Q: What does HSE06-D3(BJ)//r2SCAN+rVV10 give for the etch step (*Si)SiBr3 + H(g) → *Si• + SiHBr3(g) (H• breaking the last Si-Si back bond) on H-terminated Si(111) (one H per surface Si atom) (lateral cell size: 1.15 nm²) (remark: its k-points omit Γ, so the gap may be too wide)?
A: The calculated E$_{g}$ of the thin slab before reaction, surface states included is 1.85 eV, the position of the slab's highest filled level prior to reaction, with the vacuum level set to zero is -5.59 eV, the LUMO level of the slab before the etch step (E$_{vac}$ = 0) is -3.74 eV, the calculated electronic gap of the thin product slab (surface states included, no gas-phase products present) is 1.50 eV, the highest occupied energy level of the slab relative to vacuum after the reaction step and removal of any gaseous product is -5.30 eV and the vacuum-aligned lowest unoccupied level of the product slab, free of gaseous products is -3.80 eV.

Q: What does HSE06-D3(BJ)//r2SCAN+rVV10 give for the reaction Mg-O-H* + Ti(OMe)4 → Mg-O-Ti(OMe)3* + MeOH (next cycle's ligand exchange; following O-H* + MgCp2 → O-Mg(C5H5)* + CpH and then O-Mg(C5H5)* + H2O → O-Mg(OH)* + CpH; the grafted Mg is bonded to two O and one OH of the surface) on α-cristobalite SiO$_{2}$(101) with a single-silanol density of 4.9 nm⁻² (computational cell spanning 1.63 nm^2) (remark: the starting surface has a lower form)?
A: The calculated thin-slab E$_{g}$ including surface states prior to reaction is 6.67 eV, the ε$_{HOMO}$ of the starting slab relative to the vacuum level is -8.13 eV, the vacuum-aligned lowest empty level of the slab before the surface reaction is -1.46 eV, the calculated thin-slab band gap including surface states at the transition state is 5.20 eV, the calculated final-state band gap E$_{g}$ of the thin slab (with surface states, without any gas-phase product) is 5.90 eV and the highest occupied level of the slab relative to the vacuum level after the reaction and removal of any gaseous product is -7.48 eV.